Simulation summary

Calculations on a neutral Ge vacancy (V_Ge) (site 5 of 8) in Ge2Si in Pmm2, no. 25 (48-site supercell, μ_Si at the Si-rich limit) with BEEF-vdW (remark: doubtful: it includes the strain energy of another functional's geometry) yield a formation energy of 2.56 eV.
With LDA, we obtain for a neutral Sn vacancy (site 2 of 2) in CdSnSe2 in P-1 (24-atom cell, from the pure elements) (remark: doubtful: it includes the strain energy of another functional's geometry) a formation energy of 1.11 eV.
Calculations on a neutral Ag vacancy (site 2 of 5) in Ag5In3 in P3m1 (32-atom cell, Ag-rich) with HSE (remark: doubtful: it includes the strain energy of another functional's geometry) yield a formation energy of 0.69 eV.
Calculations on a neutral interstitial Cu atom (Cu_i) in ordered Mg0.5Zn0.5O in P63mc, no. 186 (32-atom simulation cell, with respect to the elemental phases) with MACE-MPA-0 (machine-learned potential) yield a formation energy of 3.33 eV.
With r²SCAN, we obtain for a neutral Nb vacancy (V_Nb) (site 4 of 4) in ordered NbAs0.5P0.5 in Cm, no. 8 (24-atom simulation cell, with respect to the elemental phases) a formation energy of 4.07 eV.
With HSE, we obtain for a neutral Zr-on-Sn antisite defect (Zr_Sn) in Zr5Sn3S in P63/mcm, no. 193 (36-atom simulation cell, with respect to the elemental phases) (remark: doubtful: it includes the strain energy of another functional's geometry) a formation energy of 2.59 eV.
With HSE, we obtain for a neutral Zn-on-Sn antisite defect (Zn_Sn) in ordered Mg1.5Zn0.5SnO4 in Imm2, no. 44 (28-atom simulation cell, with respect to the elemental phases) (remark: doubtful: it includes the strain energy of another functional's geometry) a formation energy of 5.41 eV.
Calculations on a neutral Mo vacancy (V_Mo) (next to 1 S, 2 Se and 3 Te) in a sheet of ordered MoS0.5Se0.5Te (36-atom simulation cell, with respect to the elemental phases) with LDA (remark: doubtful: it includes the strain energy of another functional's geometry) yield a formation energy of 4.76 eV.
Calculations on a neutral Nb vacancy (V_Nb) in Ti4NbN4 in I4/m, no. 87 (36-atom simulation cell, with respect to the elemental phases) with r2SCAN+SOC (remark: doubtful: it includes the strain energy of another functional's geometry) yield a formation energy of 1.79 eV.
With r2SCAN+SOC, we obtain for a neutral P vacancy (V_P) in ordered GaP0.25As0.5Sb0.25 in Amm2, no. 38 (32-atom simulation cell, with respect to the elemental phases) (remark: doubtful: it includes the strain energy of another functional's geometry) a formation energy of 3.76 eV.
With HSE, we obtain for a neutral Zr vacancy in Hf2Zr2Al3 in Cmmm (28-atom cell, from the pure elements) (remark: doubtful: it includes the strain energy of another functional's geometry) a formation energy of 4.31 eV.
Calculations on a neutral Pb vacancy (V_Pb) (site 2 of 2) in MgPb4S5 in Immm, no. 71 (30-atom simulation cell, with respect to the elemental phases) with TM (remark: doubtful: it includes the strain energy of another functional's geometry) yield a formation energy of 2.24 eV.
Calculations on a neutral Zr-on-vanadium antisite defect (Zr_V) in ZrVO4F in C2/m, no. 12 (28-atom simulation cell, with respect to the elemental phases) with r²SCAN yield a formation energy of 0.95 eV.
Calculations on a neutral Au vacancy (V_Au) in Au3In in Pm-3m, no. 221 (32-site supercell, μ_Au at the Au-rich limit) with HSE (remark: doubtful: it includes the strain energy of another functional's geometry) yield a formation energy of 0.19 eV.
Calculations on a neutral Zr-on-Pd antisite defect (Zr_Pd) (site 1 of 4) in YZr2Pd9 in P4/mmm, no. 123 (24-atom simulation cell, with respect to the elemental phases) with optB88-vdW (remark: doubtful: it includes the strain energy of another functional's geometry) yield a formation energy of 3.30 eV.
With TM, we obtain for a neutral Ga-on-As antisite defect (Ga_As) in ordered Ga0.25Al0.75P0.75As0.25 in Amm2, no. 38 (32-atom simulation cell, with respect to the elemental phases) (remark: doubtful: it includes the strain energy of another functional's geometry) a formation energy of 2.87 eV.
With r²SCAN, we obtain for a neutral Ge-on-Ru antisite in LaRu2GeP in I4mm (25-atom cell, from the pure elements) a formation energy of 2.99 eV.
With GGA-PBEsol, we obtain for a neutral Se vacancy (V_Se) (next to 4 Mg) in BaMg2MnSe4 in P21/m, no. 11 (32-atom simulation cell, with respect to the elemental phases) a formation energy of 3.48 eV.
Calculations on a neutral N vacancy (V_N) in wurtzite indium nitride in P63mc, no. 186 (36-site supercell, μ_In at the In-rich limit) with GGA-PBEsol yield a formation energy of 1.50 eV.
With PET-OMat-S (machine-learned potential), we obtain for a neutral In-on-Ga antisite defect (In_Ga) in ordered In0.25Ga0.5Al0.25As in C2/m, no. 12 (32-atom simulation cell, with respect to the elemental phases) a formation energy of 0.11 eV.
With mBEEF, we obtain for a neutral N-on-B antisite defect (N_B) in Ga3BN2As2 in Cm, no. 8 (32-atom simulation cell, with respect to the elemental phases) (remark: doubtful: it includes the strain energy of another functional's geometry) a formation energy of 4.12 eV.
With PET-OMat-S (machine-learned potential), we obtain for a neutral Ga vacancy (V_Ga) (site 3 of 7) in Ga7P4AsSb2 in Cm, no. 8 (28-atom simulation cell, with respect to the elemental phases) a formation energy of 2.68 eV.
With r2SCAN+rVV10, we obtain for a neutral Ga vacancy (9-fold site) in Mg4LaGa3 in P4/mmm (32-atom cell, from the pure elements) (remark: doubtful: it includes the strain energy of another functional's geometry) a formation energy of 2.03 eV.
Calculations on a neutral Sb vacancy (V_Sb) in RbAlSbH in R3m, no. 160 (32-atom simulation cell, with respect to the elemental phases) with LDA (remark: doubtful: it includes the strain energy of another functional's geometry) yield a formation energy of 3.25 eV.
Calculations on a neutral Zn-on-Cd antisite defect (Zn_Cd) (next to 3 S and 1 Te) in ordered Cd0.5Zn0.5S0.75Te0.25 in Pm, no. 6 (32-atom simulation cell, with respect to the elemental phases) with GGA-PBEsol yield a formation energy of -0.30 eV.
With r2SCAN+D3(BJ), we obtain for a neutral Te vacancy (V_Te) (site 3 of 3) in Hf3S2SeTe3 in Cm, no. 8 (27-atom simulation cell, with respect to the elemental phases) a formation energy of 3.31 eV.
Calculations on a neutral Pt vacancy (V_Pt) (next to 6 Ir and 6 Pt) in Ir4Pt5 in I4/mmm, no. 139 (27-site supercell, μ_Ir at the Ir-rich limit) with GGA-PBEsol yield a formation energy of 1.27 eV.
Calculations on a neutral interstitial N atom (N_i) in WGeAs in C2/m, no. 12 (36-atom simulation cell, with respect to the elemental phases) with HSE (remark: doubtful: it includes the strain energy of another functional's geometry) yield a formation energy of 1.75 eV.
With MACE-MPA-0 (machine-learned potential), we obtain for a neutral Si vacancy (V_Si) in CaIr2Si in I41/amd, no. 141 (32-atom simulation cell, with respect to the elemental phases) a formation energy of 4.04 eV.
Calculations on a neutral interstitial H atom (H_i) in Zr2TaMoC4 in P1, no. 1 (32-atom simulation cell, with respect to the elemental phases) with HSE (remark: doubtful: it includes the strain energy of another functional's geometry) yield a formation energy of 0.73 eV.
With PET-MAD-S 1.6 (machine-learned potential), we obtain for a neutral N vacancy (site 1 of 5) in Ta3W5C3N5 in Pm (32-atom cell, from the pure elements) (remark: doubtful: it relaxed to a cell whose proportions differ from the given one's by over 8%) a formation energy of 1.85 eV.
Calculations on a neutral Zn vacancy (V_Zn) (site 2 of 3) in ordered SrZn2In0.5Al1.5 in P-4m2, no. 115 (30-atom simulation cell, with respect to the elemental phases) with r²SCAN (remark: doubtful) yield a formation energy of 1.47 eV.